Calculated properties

At the B3LYP-D4/C-PCM with no outer waters level, [Au(C$_{10}$H$_{13}$N$_2$O$_8$)(OH)]³⁻ in aqueous solution (linear, singlet, ligand bound by 1 carboxyl O, protonated at amine N; ligand, in any protonation state: ethylenediaminetetraacetate) shows a length of the bond between Au and the carboxyl O of the ligand of 2.052 Å and a length of the Au–O(H) bond of 2.012 Å.